Computed values

compound; symmetry; case; method; quadrupole coupling eQVzz/h of ²⁷Al [MHz]; net spin on the atom (in its Voronoi cell) [electrons]
wurtzite AlN; P63mc; B on Al's site next to a vacancy of N, charge 0, spin 1/2, about Cs symmetry, nucleus: Al with 3 N at 1.89 to 1.90 Å, 3.36 Å from the atom with the most spin; DD-PBE0 on HSE06 geometries; 8.69; 0.054
alpha-Al2O3; R-3c; La on Al's site next to Zr on Al's site, charge -1, spin 1, about C1 symmetry, nucleus: Al with 6 O at 1.73 to 2.03 Å, 3.32 Å from the atom with the most spin; r2SCAN on HSE06 geometries; -10.8; 0.005